Simulation summary

DFT-LDA run on In2NSb (P-4m2) finished: E_f = 0.2 eV per atom